Nb<sub>2</sub>CSi (space group #194), (11-20) face, 6.4 Å film by HSE06 (remark: doubtful: it includes the strain energy of another functional's geometry) → surface energy per unit area 2.6 J/m^2
Ir<sub>3</sub>Si<sub>2</sub> (space group #164), (11-20) face, 6.0 Å film by r2SCAN+SOC → surface energy per unit area 2.3 J/m^2
PtSrBaSi (space group #160), (11-20) face, 10.7 Å film by SOGGA (remark: doubtful: it includes the strain energy of another functional's geometry) → surface energy per unit area 0.7 J/m^2
theta-Ga<sub>2</sub>Cu, (001) face, 11.5 Å film by WC (remark: doubtful: it includes the strain energy of another functional's geometry) → surface energy per unit area 1.1 J/m^2
Zn<sub>2</sub>AgBa (space group #160), (11-20) face, 9.0 Å film by PET-OMAD-S (machine-learned potential) → surface energy per unit area 0.6 J/m^2
MgPb4Se5 (space group C2/m), (100) surface, 12.2 Å film by MACE-MPA-0 (machine-learned potential) → surface energy per unit area 0.3 J/m^2
In<sub>4</sub>Ni<sub>2</sub>MgCa (space group #38), (010) face, 8.4 Å film by r2SCAN+rVV10 (remark: doubtful: it includes the strain energy of another functional's geometry) → surface energy per unit area 1.2 J/m^2
LaUAs2 (space group P4/mmm), (110) surface, 11.8 Å film by PBEsol → surface energy per unit area 0.8 J/m^2
beta-GaAgO<sub>2</sub>, (100) face, 5.5 Å film by LDA (remark: doubtful: it includes the strain energy of another functional's geometry) → surface energy per unit area 1.1 J/m^2
Zn<sub>2</sub>HgMgS<sub>4</sub> (space group #160), (11-20) face, 7.8 Å film by HSEsol (remark: doubtful: it includes the strain energy of another functional's geometry) → surface energy per unit area 0.4 J/m^2
SnTi<sub>4</sub>Te<sub>8</sub> (space group #216), (001) face, 5.6 Å film by SevenNet-l3i5 (machine-learned potential) → surface energy per unit area 0.1 J/m^2
CaPb (space group P4/mmm), (110) surface, 10.1 Å film by PBEsol → surface energy per unit area 0.5 J/m^2
ZnNiRh<sub>4</sub> (space group #12), (010) face, 7.9 Å film by PBEsol → surface energy per unit area 2.8 J/m^2
FePd3Cu (space group Cmcm), (100) surface, 7.8 Å film by LDA (remark: doubtful: it includes the strain energy of another functional's geometry) → surface energy per unit area 2.3 J/m^2
Al<sub>2</sub>CuNi (space group #225), (110) face, 8.2 Å film by vdW-DF2 (remark: doubtful: it includes the strain energy of another functional's geometry) → surface energy per unit area 0.7 J/m^2
Mg2Cd2ZnS5 (space group Imm2), (100) surface, 8.0 Å film by HSE12s+SOC (remark: doubtful: it includes the strain energy of another functional's geometry) → surface energy per unit area 0.5 J/m^2